DFT results

Crystal; Symmetry; Theory; Atomic volume [A^3/atom]
monoclinic Si4Se9; P2_1; r2SCAN+rVV10; 27.9